## InGa2AlO6 (Cm)
DFT-PBE results
remark: doubtful: it includes the strain energy of another functional's geometry
energy of mixing from Ga3AlO6 and In3AlO6 in the Cm structure: -11.85 meV/atom